Computed values

Calculations on intermetallic Mg3Ir2PtIn3 in P-62m with SevenNet-l3i5 (machine-learned potential) yield a Voigt–Reuss–Hill shear modulus of 29.03 GPa, a VRH Young's modulus of 79.48 GPa, an elastic tensor component C11 of 177.3 GPa, an elastic tensor component C12 of 105.8 GPa, an elastic tensor component C13 of 84.24 GPa and an elastic tensor component C33 of 92.70 GPa.